{"formula": "gaseous Te(NH2)(NEt2)", "case": "name: amido(diethylamido)tellurium", "xc": "binary-encounter-Bethe (BEB) theory on G0W0 levels//ωB97X-D3(BJ)", "remark": "not checked against measurements", "total electron impact ionisation cross-section at 50 eV [Å²]": 22.1, "total electron impact ionisation cross-section at 70 eV [Å²]": 22.8, "total electron impact ionisation cross-section at 100 eV [Å²]": 21.8, "total electron impact ionisation cross-section at 200 eV [Å²]": 16.9, "total electron impact ionisation cross-section at 500 eV [Å²]": 9.73, "total electron impact ionisation cross-section at 1000 eV [Å²]": 5.85}
{"formula": "gaseous Ru(CO)", "case": "name: carbonylruthenium", "xc": "binary-encounter-Bethe (BEB) theory on G0W0 levels//ωB97X-D3(BJ)", "remark": "not checked against measurements", "total electron impact ionisation cross-section at 50 eV [Å²]": 10.6, "total electron impact ionisation cross-section at 70 eV [Å²]": 11.1, "total electron impact ionisation cross-section at 100 eV [Å²]": 10.8, "total electron impact ionisation cross-section at 200 eV [Å²]": 8.78, "total electron impact ionisation cross-section at 500 eV [Å²]": 5.28, "total electron impact ionisation cross-section at 1000 eV [Å²]": 3.24}
{"formula": "gaseous Zr(SH)", "case": "name: (sulfanyl)zirconium", "xc": "binary-encounter-Bethe (BEB) theory on G0W0 levels//ωB97X-D3(BJ)", "remark": "not checked against measurements; a ground state's spin is unsure", "total electron impact ionisation cross-section at 50 eV [Å²]": 12.2, "total electron impact ionisation cross-section at 70 eV [Å²]": 11.9, "total electron impact ionisation cross-section at 100 eV [Å²]": 10.8, "total electron impact ionisation cross-section at 200 eV [Å²]": 7.92, "total electron impact ionisation cross-section at 500 eV [Å²]": 4.39, "total electron impact ionisation cross-section at 1000 eV [Å²]": 2.60}
{"formula": "gaseous Rh(NMe2)", "case": "name: (dimethylamido)rhodium", "xc": "binary-encounter-Bethe (BEB) theory on G0W0 levels//ωB97X-D3(BJ)", "remark": "not checked against measurements", "total electron impact ionisation cross-section at 50 eV [Å²]": 17.4, "total electron impact ionisation cross-section at 70 eV [Å²]": 18.0, "total electron impact ionisation cross-section at 100 eV [Å²]": 17.4, "total electron impact ionisation cross-section at 200 eV [Å²]": 13.8, "total electron impact ionisation cross-section at 500 eV [Å²]": 8.13, "total electron impact ionisation cross-section at 1000 eV [Å²]": 4.94}
{"formula": "gaseous Cr(CO)5(NCMe)", "case": "name: (acetonitrile)pentacarbonylchromium", "xc": "binary-encounter-Bethe (BEB) theory on Hartree-Fock orbitals with an ωB97M-V threshold", "remark": "not checked against measurements; its ionization threshold is unsure", "total electron impact ionisation cross-section at 50 eV [Å²]": 19.8, "total electron impact ionisation cross-section at 70 eV [Å²]": 22.2, "total electron impact ionisation cross-section at 100 eV [Å²]": 22.8, "total electron impact ionisation cross-section at 200 eV [Å²]": 19.7, "total electron impact ionisation cross-section at 500 eV [Å²]": 12.3, "total electron impact ionisation cross-section at 1000 eV [Å²]": 7.69}
{"formula": "gaseous WCl(NH2)", "case": "name: amidochlorotungsten", "xc": "binary-encounter-Bethe (BEB) theory on G0W0 levels//ωB97X-D3(BJ)", "remark": "not checked against measurements; a ground state's spin is unsure", "total electron impact ionisation cross-section at 50 eV [Å²]": 12.7, "total electron impact ionisation cross-section at 70 eV [Å²]": 13.0, "total electron impact ionisation cross-section at 100 eV [Å²]": 12.3, "total electron impact ionisation cross-section at 200 eV [Å²]": 9.55, "total electron impact ionisation cross-section at 500 eV [Å²]": 5.51, "total electron impact ionisation cross-section at 1000 eV [Å²]": 3.32}
{"formula": "gaseous NiCp(allyl)", "case": "name: (allyl)(cyclopentadienyl)nickel", "xc": "binary-encounter-Bethe (BEB) theory on G0W0 levels//ωB97X-D3(BJ)", "remark": "not checked against measurements", "total electron impact ionisation cross-section at 50 eV [Å²]": 22.7, "total electron impact ionisation cross-section at 70 eV [Å²]": 24.3, "total electron impact ionisation cross-section at 100 eV [Å²]": 24.1, "total electron impact ionisation cross-section at 200 eV [Å²]": 19.9, "total electron impact ionisation cross-section at 500 eV [Å²]": 12.3, "total electron impact ionisation cross-section at 1000 eV [Å²]": 7.65}
{"formula": "gaseous Si(NEt2)", "case": "name: (diethylamido)silicon", "xc": "binary-encounter-Bethe (BEB) theory on G0W0 levels//ωB97X-D3(BJ)", "remark": "not checked against measurements", "total electron impact ionisation cross-section at 50 eV [Å²]": 17.6, "total electron impact ionisation cross-section at 70 eV [Å²]": 18.1, "total electron impact ionisation cross-section at 100 eV [Å²]": 17.3, "total electron impact ionisation cross-section at 200 eV [Å²]": 13.3, "total electron impact ionisation cross-section at 500 eV [Å²]": 7.65, "total electron impact ionisation cross-section at 1000 eV [Å²]": 4.60}
{"formula": "gaseous MoCp", "case": "name: (cyclopentadienyl)molybdenum", "xc": "binary-encounter-Bethe (BEB) theory on G0W0 levels//ωB97X-D3(BJ)", "remark": "not checked against measurements", "total electron impact ionisation cross-section at 50 eV [Å²]": 19.6, "total electron impact ionisation cross-section at 70 eV [Å²]": 20.1, "total electron impact ionisation cross-section at 100 eV [Å²]": 19.1, "total electron impact ionisation cross-section at 200 eV [Å²]": 14.8, "total electron impact ionisation cross-section at 500 eV [Å²]": 8.55, "total electron impact ionisation cross-section at 1000 eV [Å²]": 5.15}
{"formula": "gaseous Ge(dmamp)2", "case": "name: bis(1-dimethylamino-2-methyl-2-propoxo)germanium", "xc": "binary-encounter-Bethe (BEB) theory on G0W0 levels//ωB97X-D3(BJ)", "remark": "not checked against measurements", "total electron impact ionisation cross-section at 50 eV [Å²]": 45.9, "total electron impact ionisation cross-section at 70 eV [Å²]": 48.5, "total electron impact ionisation cross-section at 100 eV [Å²]": 47.1, "total electron impact ionisation cross-section at 200 eV [Å²]": 37.3, "total electron impact ionisation cross-section at 500 eV [Å²]": 21.8, "total electron impact ionisation cross-section at 1000 eV [Å²]": 13.2}
{"formula": "gaseous MoO(OMe)", "case": "name: methoxooxomolybdenum", "xc": "binary-encounter-Bethe (BEB) theory on G0W0 levels//ωB97X-D3(BJ)", "remark": "not checked against measurements", "total electron impact ionisation cross-section at 50 eV [Å²]": 11.0, "total electron impact ionisation cross-section at 70 eV [Å²]": 11.8, "total electron impact ionisation cross-section at 100 eV [Å²]": 11.7, "total electron impact ionisation cross-section at 200 eV [Å²]": 9.59, "total electron impact ionisation cross-section at 500 eV [Å²]": 5.81, "total electron impact ionisation cross-section at 1000 eV [Å²]": 3.57}
{"formula": "gaseous Al(iBu)2", "case": "name: diisobutylaluminium", "xc": "binary-encounter-Bethe (BEB) theory on G0W0 levels//ωB97X-D3(BJ)", "remark": "not checked against measurements", "total electron impact ionisation cross-section at 50 eV [Å²]": 26.9, "total electron impact ionisation cross-section at 70 eV [Å²]": 27.9, "total electron impact ionisation cross-section at 100 eV [Å²]": 26.6, "total electron impact ionisation cross-section at 200 eV [Å²]": 20.5, "total electron impact ionisation cross-section at 500 eV [Å²]": 11.8, "total electron impact ionisation cross-section at 1000 eV [Å²]": 7.05}
{"formula": "gaseous GaH(NMe2)", "case": "name: (dimethylamido)hydridogallium", "xc": "binary-encounter-Bethe (BEB) theory on G0W0 levels//ωB97X-D3(BJ)", "remark": "not checked against measurements", "total electron impact ionisation cross-section at 50 eV [Å²]": 11.9, "total electron impact ionisation cross-section at 70 eV [Å²]": 12.5, "total electron impact ionisation cross-section at 100 eV [Å²]": 12.1, "total electron impact ionisation cross-section at 200 eV [Å²]": 9.73, "total electron impact ionisation cross-section at 500 eV [Å²]": 5.91, "total electron impact ionisation cross-section at 1000 eV [Å²]": 3.68}
{"formula": "gaseous Fe(CO)3(py)", "case": "name: tricarbonyl(pyridine)iron", "xc": "binary-encounter-Bethe (BEB) theory on G0W0 levels//ωB97X-D3(BJ)", "remark": "not checked against measurements", "total electron impact ionisation cross-section at 50 eV [Å²]": 24.4, "total electron impact ionisation cross-section at 70 eV [Å²]": 26.6, "total electron impact ionisation cross-section at 100 eV [Å²]": 26.9, "total electron impact ionisation cross-section at 200 eV [Å²]": 22.7, "total electron impact ionisation cross-section at 500 eV [Å²]": 14.1, "total electron impact ionisation cross-section at 1000 eV [Å²]": 8.78}
{"formula": "gaseous ZrH(iPr)3", "case": "name: hydridotriisopropylzirconium", "xc": "binary-encounter-Bethe (BEB) theory on G0W0 levels//ωB97X-D3(BJ)", "remark": "not checked against measurements", "total electron impact ionisation cross-section at 50 eV [Å²]": 33.2, "total electron impact ionisation cross-section at 70 eV [Å²]": 34.4, "total electron impact ionisation cross-section at 100 eV [Å²]": 33.0, "total electron impact ionisation cross-section at 200 eV [Å²]": 25.5, "total electron impact ionisation cross-section at 500 eV [Å²]": 14.7, "total electron impact ionisation cross-section at 1000 eV [Å²]": 8.84}
{"formula": "gaseous In(NMe2)3", "case": "name: tris(dimethylamido)indium", "xc": "binary-encounter-Bethe (BEB) theory on G0W0 levels//ωB97X-D3(BJ)", "remark": "not checked against measurements", "total electron impact ionisation cross-section at 50 eV [Å²]": 29.4, "total electron impact ionisation cross-section at 70 eV [Å²]": 31.1, "total electron impact ionisation cross-section at 100 eV [Å²]": 30.3, "total electron impact ionisation cross-section at 200 eV [Å²]": 24.2, "total electron impact ionisation cross-section at 500 eV [Å²]": 14.3, "total electron impact ionisation cross-section at 1000 eV [Å²]": 8.73}
{"formula": "gaseous In(MeCp)Me2", "case": "name: dimethyl(methylcyclopentadienyl)indium", "xc": "binary-encounter-Bethe (BEB) theory on G0W0 levels//ωB97X-D3(BJ)", "remark": "not checked against measurements", "total electron impact ionisation cross-section at 50 eV [Å²]": 25.8, "total electron impact ionisation cross-section at 70 eV [Å²]": 27.0, "total electron impact ionisation cross-section at 100 eV [Å²]": 26.0, "total electron impact ionisation cross-section at 200 eV [Å²]": 20.6, "total electron impact ionisation cross-section at 500 eV [Å²]": 12.1, "total electron impact ionisation cross-section at 1000 eV [Å²]": 7.35}
{"formula": "gaseous TaCl2(OMe)", "case": "name: dichloro(methoxo)tantalum", "xc": "binary-encounter-Bethe (BEB) theory on G0W0 levels//ωB97X-D3(BJ)", "remark": "not checked against measurements; spin-contaminated", "total electron impact ionisation cross-section at 50 eV [Å²]": 16.4, "total electron impact ionisation cross-section at 70 eV [Å²]": 17.1, "total electron impact ionisation cross-section at 100 eV [Å²]": 16.4, "total electron impact ionisation cross-section at 200 eV [Å²]": 12.8, "total electron impact ionisation cross-section at 500 eV [Å²]": 7.46, "total electron impact ionisation cross-section at 1000 eV [Å²]": 4.50}
{"formula": "gaseous La(NH2)", "case": "name: amidolanthanum", "xc": "binary-encounter-Bethe (BEB) theory on G0W0 levels//ωB97X-D3(BJ)", "remark": "not checked against measurements", "total electron impact ionisation cross-section at 50 eV [Å²]": 11.7, "total electron impact ionisation cross-section at 70 eV [Å²]": 11.2, "total electron impact ionisation cross-section at 100 eV [Å²]": 10.1, "total electron impact ionisation cross-section at 200 eV [Å²]": 7.36, "total electron impact ionisation cross-section at 500 eV [Å²]": 4.09, "total electron impact ionisation cross-section at 1000 eV [Å²]": 2.43}
{"formula": "gaseous ZrCl2(NEtMe)", "case": "name: dichloro(ethylmethylamido)zirconium", "xc": "binary-encounter-Bethe (BEB) theory on G0W0 levels//ωB97X-D3(BJ)", "remark": "not checked against measurements", "total electron impact ionisation cross-section at 50 eV [Å²]": 22.2, "total electron impact ionisation cross-section at 70 eV [Å²]": 23.1, "total electron impact ionisation cross-section at 100 eV [Å²]": 22.2, "total electron impact ionisation cross-section at 200 eV [Å²]": 17.3, "total electron impact ionisation cross-section at 500 eV [Å²]": 10.0, "total electron impact ionisation cross-section at 1000 eV [Å²]": 6.04}
{"formula": "gaseous RhCp(CO)(NMe3)", "case": "name: carbonyl(cyclopentadienyl)(trimethylamine)rhodium", "xc": "binary-encounter-Bethe (BEB) theory on G0W0 levels//ωB97X-D3(BJ)", "remark": "not checked against measurements", "total electron impact ionisation cross-section at 50 eV [Å²]": 33.7, "total electron impact ionisation cross-section at 70 eV [Å²]": 35.5, "total electron impact ionisation cross-section at 100 eV [Å²]": 34.6, "total electron impact ionisation cross-section at 200 eV [Å²]": 27.6, "total electron impact ionisation cross-section at 500 eV [Å²]": 16.3, "total electron impact ionisation cross-section at 1000 eV [Å²]": 9.90}
{"formula": "gaseous Co(NO)", "case": "name: nitrosylcobalt", "xc": "binary-encounter-Bethe (BEB) theory on G0W0 levels//ωB97X-D3(BJ)", "remark": "not checked against measurements; a ground state's spin is unsure; spin-contaminated; lacks the spin-orbit correction", "total electron impact ionisation cross-section at 50 eV [Å²]": 7.07, "total electron impact ionisation cross-section at 70 eV [Å²]": 7.74, "total electron impact ionisation cross-section at 100 eV [Å²]": 7.96, "total electron impact ionisation cross-section at 200 eV [Å²]": 7.10, "total electron impact ionisation cross-section at 500 eV [Å²]": 4.72, "total electron impact ionisation cross-section at 1000 eV [Å²]": 3.03}
{"formula": "gaseous MnMe(CO)", "case": "name: carbonyl(methyl)manganese", "xc": "binary-encounter-Bethe (BEB) theory on G0W0 levels//ωB97X-D3(BJ)", "remark": "not checked against measurements; a structure keeps a stray imaginary mode", "total electron impact ionisation cross-section at 50 eV [Å²]": 9.91, "total electron impact ionisation cross-section at 70 eV [Å²]": 10.6, "total electron impact ionisation cross-section at 100 eV [Å²]": 10.6, "total electron impact ionisation cross-section at 200 eV [Å²]": 8.88, "total electron impact ionisation cross-section at 500 eV [Å²]": 5.53, "total electron impact ionisation cross-section at 1000 eV [Å²]": 3.44}
{"formula": "gaseous Ba(OH)", "case": "name: hydroxobarium", "xc": "binary-encounter-Bethe (BEB) theory on G0W0 levels//ωB97X-D3(BJ)", "remark": "not checked against measurements; too low, as an outer core shell is left out", "total electron impact ionisation cross-section at 50 eV [Å²]": 8.53, "total electron impact ionisation cross-section at 70 eV [Å²]": 7.95, "total electron impact ionisation cross-section at 100 eV [Å²]": 7.08, "total electron impact ionisation cross-section at 200 eV [Å²]": 5.11, "total electron impact ionisation cross-section at 500 eV [Å²]": 2.84, "total electron impact ionisation cross-section at 1000 eV [Å²]": 1.69}
{"formula": "gaseous Ge(SiH3)3", "case": "name: tris(silyl)germanium", "xc": "binary-encounter-Bethe (BEB) theory on G0W0 levels//ωB97X-D3(BJ)", "remark": "not checked against measurements", "total electron impact ionisation cross-section at 50 eV [Å²]": 18.6, "total electron impact ionisation cross-section at 70 eV [Å²]": 18.3, "total electron impact ionisation cross-section at 100 eV [Å²]": 16.7, "total electron impact ionisation cross-section at 200 eV [Å²]": 12.0, "total electron impact ionisation cross-section at 500 eV [Å²]": 6.52, "total electron impact ionisation cross-section at 1000 eV [Å²]": 3.83}
{"formula": "gaseous PdCpH", "case": "name: (cyclopentadienyl)hydridopalladium", "xc": "binary-encounter-Bethe (BEB) theory on Hartree-Fock orbitals with an ωB97M-V threshold", "remark": "not checked against measurements", "total electron impact ionisation cross-section at 50 eV [Å²]": 15.7, "total electron impact ionisation cross-section at 70 eV [Å²]": 16.6, "total electron impact ionisation cross-section at 100 eV [Å²]": 16.3, "total electron impact ionisation cross-section at 200 eV [Å²]": 13.2, "total electron impact ionisation cross-section at 500 eV [Å²]": 7.89, "total electron impact ionisation cross-section at 1000 eV [Å²]": 4.83}
{"formula": "gaseous GeEt3", "case": "name: triethylgermanium", "xc": "binary-encounter-Bethe (BEB) theory on G0W0 levels//ωB97X-D3(BJ)", "remark": "not checked against measurements", "total electron impact ionisation cross-section at 50 eV [Å²]": 22.0, "total electron impact ionisation cross-section at 70 eV [Å²]": 22.8, "total electron impact ionisation cross-section at 100 eV [Å²]": 21.7, "total electron impact ionisation cross-section at 200 eV [Å²]": 16.7, "total electron impact ionisation cross-section at 500 eV [Å²]": 9.54, "total electron impact ionisation cross-section at 1000 eV [Å²]": 5.72}
{"formula": "gaseous Rh(acac)(C2H4)", "case": "name: (acetylacetonato)(ethylene)rhodium", "xc": "binary-encounter-Bethe (BEB) theory on G0W0 levels//ωB97X-D3(BJ)", "remark": "not checked against measurements", "total electron impact ionisation cross-section at 50 eV [Å²]": 28.4, "total electron impact ionisation cross-section at 70 eV [Å²]": 30.0, "total electron impact ionisation cross-section at 100 eV [Å²]": 29.4, "total electron impact ionisation cross-section at 200 eV [Å²]": 23.7, "total electron impact ionisation cross-section at 500 eV [Å²]": 14.1, "total electron impact ionisation cross-section at 1000 eV [Å²]": 8.60}
{"formula": "gaseous BaBr", "case": "name: barium monobromide", "xc": "binary-encounter-Bethe (BEB) theory on G0W0 levels//ωB97X-D3(BJ)", "remark": "not checked against measurements; too low, as an outer core shell is left out", "total electron impact ionisation cross-section at 50 eV [Å²]": 11.4, "total electron impact ionisation cross-section at 70 eV [Å²]": 10.4, "total electron impact ionisation cross-section at 100 eV [Å²]": 9.08, "total electron impact ionisation cross-section at 200 eV [Å²]": 6.20, "total electron impact ionisation cross-section at 500 eV [Å²]": 3.26, "total electron impact ionisation cross-section at 1000 eV [Å²]": 1.89}
{"formula": "gaseous SiMe3(NiPr2)", "case": "name: (diisopropylamino)trimethylsilane", "xc": "binary-encounter-Bethe (BEB) theory on G0W0 levels//ωB97X-D3(BJ)", "remark": "not checked against measurements", "total electron impact ionisation cross-section at 50 eV [Å²]": 32.0, "total electron impact ionisation cross-section at 70 eV [Å²]": 33.6, "total electron impact ionisation cross-section at 100 eV [Å²]": 32.4, "total electron impact ionisation cross-section at 200 eV [Å²]": 25.2, "total electron impact ionisation cross-section at 500 eV [Å²]": 14.6, "total electron impact ionisation cross-section at 1000 eV [Å²]": 8.79}